DFT results

| Formula | Case | Method | Remark | Lowest principal value of the elastic dipole (positive if it expands the crystal) (charge -2, Fermi level at the valence band top) [eV] | Middle principal value of the elastic dipole (positive if it expands the crystal) (charge -2, Fermi level at the valence band top) [eV] | Highest principal value of the elastic dipole (positive if it expands the crystal) (charge -2, Fermi level at the valence band top) [eV] |
|---|---|---|---|---|---|---|
| baddeleyite (ZrO$_2$) | vacancy–Sr defect pair ($\mathrm{Va_{O}}$–$\mathrm{Sr_{Zr}}$), in its lowest form at each charge | DD-r²SCAN | not checked against measurements | 6.3 | 13.6 | 22.5 |